compound & system & functional & remark & SH-radical binding energy (bound if >0), q = +1 before and after binding [eV] \\
\hline
near-interface Ga dangling bond (3 × N back bonds) with SH added, Si3N4 on polar GaN faces & 0.6 Å into the GaN from interface 1, the Ga face, (0001), of GaN against Si3N4 & r2SCAN & one site in one model; the site was built around H, so may be tight; a lower structure may be missing; a nearby site is lower; a lower state of another sort isn't counted; not checked against measurements & -0.06 \\